Computed values

r²SCAN gives the (100) surface of Y2VO4(PO4) in I-4m2 (ending in O over O and Y2VO4P) a filled surface states above valence top of 0.40 eV and a tensile surface stress averaged over directions of 1.4 N/m. r²SCAN predicts that the (101) surface of BaGe2 in Pnma (ending in 2 Ge over Ba) has a filled surface states above valence top of 0.29 eV and a tensile surface stress averaged over directions of 0.3 N/m.